Calculated properties

We ran HSE06 ΔSCF on r2SCAN+rVV10 geometries on an F atom (bonded to C; one of 2 alike) of intact adsorbed CHF3 on bare m-ZrO₂(1̄11) surface (coverage 0.75 per nm²) (remark: its lab check passed, but had no case like this) and found that its EB(F 1s) (adsorbate-free surface E_vac = 0, calibrated to one experimental line) is 694.11 eV.
When a surface O atom (bonded to 2 H and 2 La; donating an H bond to O; 0.2 Å below the adsorbate-free surface's top heavy atom) beside reacted Cl2 (split into 2 × Cl (on La)) on (0001) face of hexagonal-phase La₂O₃ after hydroxylation, with OH at an areal density of 10.0 nm⁻² (coverage 0.83 per nm²) is calculated with HSE06 ΔSCF on r2SCAN+rVV10 geometries (remark: its lab check passed, but had no case like this; one of several forms of this termination; the surface is metastable, as it has a lower form; the substrate's O line converged slowly; other products may be lower; a little less sure, as it converged slowly), the ΔBE(O 1s) vs. the substrate peak is 4.97 eV.
We ran r2SCAN ΔSCF on r2SCAN+rVV10 geometries on a C atom (bonded to 3 H and C; one of 2 alike) of intact adsorbed SiH3(NEt2) on bare NiSi(010), in the setting Pnma, whose b is the shortest axis (coverage 0.89 per nm²) (remark: not checked against measurements; the thin slab distorts; the surface is metastable, as it has a lower form) and found that its core-level C 1s binding-energy shift (relative to C bonded to 3 H and C in gaseous SiH3(NEt2), after adding the adsorbate-free surface's work function) is -0.64 eV, its initial-state part of the C 1s shift (relative to C bonded to 3 H and C in gaseous SiH3(NEt2), after adding the adsorbate-free surface's work function) is 1.36 eV and its final-state (screening) part of the C 1s shift (relative to C bonded to 3 H and C in gaseous SiH3(NEt2), after adding the adsorbate-free surface's work function) is -2.00 eV.
We ran RPBE on r2SCAN geometries on a tungsten atom occupying a silicon lattice site in cubic NiSi₂ (Fm3̄m) (rich limits set by the pure elements or spontaneous vacancies, ignoring other compounds) (remark: not checked against measurements) and found that its heat of solution of bulk tungsten at the Ni-rich limit is 1.17 eV and its heat of solution of bulk tungsten at the Si-rich limit is 1.64 eV.
We ran r2SCAN+rVV10 on a loss peak (mostly the O-H stretch of OH bonded to Hf; the higher in wavenumber of 2 such) in the infrared difference spectrum (after less before, reacting groups only, field normal to the surface, 20 cm-1 line width) of the step Hf-O-H* + ZnEt2 → Hf-O-ZnEt* + C2H6 (earlier: HfCl4 binds at O-H and loses Cl as HCl, then H2O replaces the grafted group's Cl with OH, releasing HCl (three times)) on (101)-oriented alpha-cristobalite SiO₂ with 4.9 Q3 Si-OH surface sites per nm² (1.6 nm² cell) (remark: not checked against measurements; the product may have lower forms) and found that its infrared (IR) absorption intensity lost per simulation cell, as for one line of the same height is 100 km/mol.
When the elementary step *(CH₃)₃CNH₂ → *CH₃C(CH₂)(CH₃)NH₂ + *H on Rh(111) in the presence of 1.9 adsorbed MeCp per nm² (1.57 nm² cell) is calculated with optB88-vdW//rev-vdW-DF2 (remark: the same calculation in rev-vdW-DF2 missed its lab check on clean surfaces' barriers; the clean surface's cell may differ in width), the transition-state destabilisation relative to the clean surface, both energies referenced to the gas (positive = less stable) is 0.33 eV.
When the band of the rock of CH3 bonded to N (mixed with the antisymmetric N-C stretch of CH3 bonded to N; the 4th highest in wavenumber of 4 such; one mode per cell) at the reacting site after the step N-H* + SiMe2(NMe2)2 → N-SiMe2(NMe2)* + HNMe2 on β-Si₃N₄(0001) with surface densities of 6.0 nm⁻² for NH₂ and 6.0 nm⁻² for NH (1.5 nm² cell) is calculated with rev-vdW-DF2 (remark: such values missed their lab check in r2SCAN+rVV10; the product may have lower forms), the band position (harmonic approximation) is 1047 1/cm.
We ran DFT (r2SCAN) on cubic InAs (F4̄3m) (in shear on (001) along [100], other stresses relaxed) (remark: past the peak, where the crystal may have given way) and found that its relative volume change at 31.5% shear strain is -9.7 %.
We ran PBEsol ΔSCF on HSE06 geometries on an O atom (bonded to 2 Si at 1.64 Å with an angle of 123°; 2.6 Å from the defect's centre; 1.7 Å into the amorphous SiO2 from the interface at the C face (000-1) of 4H-SiC) at an O vacancy (charge 0; 4.3 Å into the amorphous SiO2 from the interface at the C face (000-1) of 4H-SiC) in a stack of SiO2 on the polar faces of 4H-SiC (remark: atoms' shifts narrowly missed their lab check; one small model of the interface) and found that its core-level shift (CLS) of O 1s from its mean binding energy inside the pristine (defect-free) amorphous SiO₂ is -0.32 eV, its initial-state contribution to the O 1s core-level shift relative to the mean line position inside defect-free amorphous SiO₂ is 0.41 eV and its screening contribution to the O 1s binding-energy shift with respect to the average inside the a-SiO₂ without the defect is -0.73 eV.
We ran r2SCAN ΔSCF on a magnesium atom occupying a hafnium lattice site next to a titanium atom occupying a hafnium lattice site in ordered Hf₀.₅Zr₀.₅O₂ (Pc) (polar orthorhombic phase, Hf and Zr in alternate (001) planes, charge 0, atom: O with 1 O at 1.50 Å, 1 Mg at 2.03 Å and 2 Zr at 2.34 to 2.36 Å, 2.0 Å from the defect) (remark: such values missed their lab check) and found that its O 1s BE shift referenced to the same crystallographic site in the pristine host is 2.09 eV, its O 1s BE shift referenced to the mean over O sites in the pristine host is 2.31 eV, its O 1s initial-state CLS vs. the equivalent site in defect-free bulk is 2.05 eV and its core-hole screening component of the oxygen 1s XPS chemical shift vs. the same crystallographic site in the defect-free crystal is 0.04 eV.
When a surface Al atom (bonded to 3 O, and to Cl of the adsorbate; 0.5 Å above the adsorbate-free surface's top heavy atom) beside reacted SiMe2Cl2 (split into C2H6ClSi (on O) and Cl (on Al)) on bare α-Al2O3(0001) (coverage 0.73 per nm²) is calculated with r2SCAN+rVV10 (remark: other products may be lower), the shortest Al–O bond length is 1.75 Å, the d_max(Al–O) is 1.77 Å and the bond length between surface Al and adsorbate Cl is 2.15 Å.
When gaseous CoH(CO)3 (name: tricarbonylhydridocobalt) is calculated with binary-encounter-Bethe (BEB) theory on Hartree-Fock orbitals with an ωB97M-V threshold (remark: not checked against measurements; its ionization threshold is unsure), the kiz (Maxwellian, Te = 2 eV) is 2.7e-16 m³/s, the kiz (Maxwellian, Te = 3 eV) is 1.7e-15 m³/s, the kiz (Maxwellian, Te = 5 eV) is 1e-14 m³/s and the kiz (Maxwellian, Te = 10 eV) is 5.8e-14 m³/s.
When an aluminum antisite on the nitrogen site in 2H-AlN (net spin 0 μB at charge +4 and 1 μB at charge +3) is calculated with DFT (r2SCAN) (remark: the same atoms are lower as another defect; one charge is never the lowest (negative U); an unsure charge correction), the ΔQ (+4/+3) is 5.07 amu^½ Å and the largest atom displacement on changing charge state, +4/+3 is 0.74 Å.
When an O atom (bonded to 3 In and 1 Zn; 2.69 Å from the defect) at interstitial H (charge -1; as H on metal; nearest metals Ga at 1.7 Å, In at 1.9 Å, Zn at 2.8 Å, Zn at 2.9 Å and Zn at 3.2 Å) in amorphous In-Ga-Zn oxide (In:Ga:Zn = 1:1:2) is calculated with DFT (r2SCAN) (remark: not checked against measurements; a learned potential made the glass; usually not the lowest form at this charge; without the cell's charged background, about 0.2 eV higher per unit of positive charge; with the core hole its sign may differ), the initial-state O 1s binding energy relative to the average for oxygen in the defect-free film is -0.40 eV and the initial-state chemical shift of the O 1s XPS binding energy from the same atom's defect-free value is -0.20 eV.
When the recoil ejection of OH from the surface of hydroxylated MgO(111), with 13.1 bridging OH per nm² (kick along the outward normal to the group OH as a whole, which has 3 O-Mg bonds to the surface and whose O lies 0.96 Å below the highest atom, 0.91 nm² cell at 0 K, one trajectory after a recoil of 6.9 eV) is calculated with r2SCAN molecular dynamics (remark: the fragment may still share charge with the slab where its flight was stopped), the increase in potential energy at t = 6.21 fs is 0.88 eV, the increase in potential energy at t = 13.02 fs is 1.97 eV, the increase in potential energy at t = 19.26 fs is 2.50 eV, the increase in potential energy at t = 27.44 fs is 3.16 eV, the increase in potential energy at t = 36.31 fs is 3.51 eV and the increase in potential energy at t = 45.31 fs is 3.88 eV.
When Tc on In's site in bixbyite In2O3 (Ia-3) (charge +3, spin 1/2, on the In site with 6 O at a mean 2.19 Å, about C2 symmetry, nucleus: Tc with 6 O at 1.78 to 2.18 Å, part of the defect and with the most spin) is calculated with hybrid DFT (HSE06) (remark: not checked against measurements), the ⁹⁹Tc quadrupole coupling χ = eQV_zz/h is -15.6 MHz and the EFG asymmetry parameter η is 0.13.
We ran r2SCAN+rVV10 on a Zn adatom on Nb(110) and found that its nearest-neighbour distance to Nb at the preferred adsorption site is 2.67 Å, its vertical distance above the outermost atom of the clean surface, at the minimum-energy site is 2.02 Å, its Bader charge in the most favourable adsorption site is -0.26 e and its absolute Hirshfeld spin moment of the adatom at its most stable site is 0.00 Bohr magnetons.
We ran r2SCAN+rVV10 on rutile TiO2 with 2 La for Ti and 1 O vacancy in 16 formula units (lowest arrangement found, stress-free, space group P1) (remark: not checked against measurements; the rutile cell is partly reconstructed; the rutile cell can't hold a distortion that may lower it; another form of the cell is lower in this method) and found that its maximum La displacement from the ideal position is 0.28 Å and its maximum O displacement from the ideal position is 0.56 Å.
We ran LAK on r2SCAN geometries on a Zn atom (bonded to 4 O at 1.88 to 2.06 Å) in amorphous In-Zn oxide (In:Zn = 1:2) (defect-free, quenched sample 4) (remark: such values missed their lab check; a learned potential made the glass) and found that its ⁶⁷Zn C_Q is -18.5 MHz.
We ran RPBE//rev-vdW-DF2 on CCCHO* → HCO* + C2* on Ir(100) (remark: not checked against measurements) and found that its reaction energy E_rxn, non-interacting separate adsorbates is 0.12 eV.
When N replacing O in the TiN(001) / a-Al₂O₃ / TiN(001) stack with 5.2 O atoms per nm² in excess (5.3 Å from the electrode's outer plane at interface 1, in the amorphous Al2O3, at a site bonded to 3 Al, 8.6×10¹³ per cm²) is calculated with DFT (r2SCAN) (remark: one site in one model; the defect moves or rebonds away from this site), the defect charge state with EF aligned to the electrode Fermi level is 2 e, the ΔN_Bader of the electrode due to the defect (positive for electrons gained) is 0.72, the net Bader charge of the N atom is -0.83 e and the minimum bond length at the N atom (N–O bond) is 1.370 Å.
We ran ωB97X-D3(BJ) on the activated complex in the gas-phase protolytic reaction between Ta(CH₃)₃Cl₂ and CH₃OH that yields Ta(CH₃O)(CH₃)₃Cl and HCl (singlet path) and found that its imaginary frequency magnitude is 703 1/cm and its sum of Hirshfeld charges on the atoms of the first reactant is -0.09 e.
When the reaction NiCl2* + TMEDA(g) → NiCl2(TMEDA)* (TMEDA = tetramethylethylenediamine) at a top Ni atom (originally bonded to 5 O) on pristine NiO(100) surface (1.38 nm² cell) is calculated with HSE06-D3(BJ)//r2SCAN+rVV10 (remark: not checked against measurements), the reaction energy ΔE for taking up the ligand is -1.34 eV.
When C on Si's site next to Si on C's site in 4H-SiC (P63mc) (4H polytype, charge +1, spin 1/2, on the hexagonal site of C and the quasi-cubic site of Si, about Cs symmetry, nucleus: C with 4 Si at 1.85 to 1.90 Å, 3.2 Å from the atom with the most spin, mean of 2 alike) is calculated with PBEsol on HSE06 geometries, the isotropic ¹³C hyperfine coupling constant is 3.61 MHz, the axial component b of the carbon-13 hyperfine tensor (A∥ = a + 2b) is 2.99 MHz and the Voronoi spin population of the atom is 0.026 electrons.
When a rhenium atom occupying a gallium lattice site in wurtzite GaN (P6₃mc) (charge +1, spin 1/2, about Cs symmetry, nucleus: Ga with 4 N at 1.92 to 2.00 Å, 3.1 Å from the atom with the most spin, mean of 4 alike) is calculated with PBEsol on HSE06 geometries, the nuclear quadrupole coupling constant (NQCC) of gallium-69 is 19.5 MHz and the Voronoi spin population of the atom is 0.013 electrons.
When the reaction In-O + NH3 → In-NH2 + H-O of one molecule with one In-O bond in InGaZnO₄ in non-crystalline form (at one 2.27 Å bond picked for a low product, with the attacked In bonded to 5 O, and the leaving O to 1 Ga, 2 Zn and 1 In at angles of 90°, 95° and 118° to the bond, in the product) is calculated with r2SCAN+rVV10 (remark: a learned potential made the glass; other bonds change too; the attacked bond doesn't fully break), the partial charge of the attacked indium from Bader analysis is 1.89 e, the net atomic charge of the leaving O from Bader analysis is -1.34 e, the Bader charge of the nitrogen from the molecule is -1.34 e and the net Bader charge on the transferring H is 0.65 e.
We ran RPBE on MeOH adsorbed on bare WC(0001), ending in W (coverage 1.14 per nm², intact) and found that its shortest O-W bond length between adsorbate and surface is 2.37 Å.
We ran r2SCAN+rVV10 on the band of the rock of CH3 bonded to Si (mixed with the antisymmetric Si-C stretch of CH3 bonded to Si; the 3rd highest in wavenumber of 4 such; 2 modes per cell) at the reacting site after the step SiMe3(NMe2) → SiMe3* + NMe2* on clean InP(110) slab (1.5 nm² cell) (remark: the product may have lower forms) and found that its harmonic vibrational frequency (intensity-weighted average) is 754 1/cm.
When polar orthorhombic (Pca2_1) Hf₀.₅Zr₀.₅O₂, La on 12.5% of cation sites, Ti on 6.25% of cation sites, compensating O vacancies on 3.12% of O sites (stress-free, one quasi-random Hf13Zr13La4Ti2O62 cell, single domain, axis 1 the long one and 3 along the polarization as counted from fluorite) is calculated with DFT (LDA) (remark: not checked against measurements; the polar phase is strongly distorted), the piezoelectric tensor component d31 is 4.4 pm/V, the piezoelectric tensor component d32 is -0.2 pm/V, the piezoelectric tensor component d15 is 6.6 pm/V and the piezoelectric tensor component d24 is 16.5 pm/V.
We ran PBEsol (partly with r2SCAN force constants) + T-matrix and Boltzmann transport on a sulfur atom occupying an oxygen lattice site in β-Ga₂O₃ (threefold (two octahedral Ga neighbors) O site, charge +2, S relaxed off the site, no free-carrier scattering, 1e20 defects/cm³) (remark: the same calculation in r2SCAN missed its lab check on dopants that give free carriers; the defect's scattering is probably a little low) and found that its average rate of phonon scattering by defects at 1.5 THz is 5.6 ns⁻¹, its average rate of phonon scattering by defects at 2 THz is 25 ns⁻¹, its average rate of phonon scattering by defects at 3 THz is 90 ns⁻¹, its average rate of phonon scattering by defects at 4 THz is 110 ns⁻¹ and its average rate of phonon scattering by defects at 6 THz is 130 ns⁻¹.
When a zirconium atom occupying a hafnium lattice site next to lithium in an interstitial position in monoclinic HfO₂ (charge +1, atom: Zr with 7 O at 2.06 to 2.25 Å, part of the defect) is calculated with PBEsol ΔSCF on r2SCAN geometries (remark: such values missed their lab check, which had only other elements), the Zr 3d BE shift referenced to the zirconium-on-hafnium defect with charge 0 is 0.25 eV.
When V_O near the amorphous-Al₂O₃/SnO(001) interface (2.7 Å into the SnO from interface 1, total charge 0, reaction: the O vacancy + H2 → 2 H on its cations) is calculated with HSE06+D3(BJ) + transition-state theory with a kT/h prefactor (remark: one path at one site in one model; not checked against measurements), the log10(kf/s⁻¹) with zero-point energy correction at 125 °C is -0.4, the log10(kf/s⁻¹) with zero-point energy correction at 400 °C is 5.3, the log10 of the ZPE-corrected reverse rate constant in s⁻¹ at 125 °C is 1.6 and the log10 of the ZPE-corrected reverse rate constant in s⁻¹ at 400 °C is 6.5.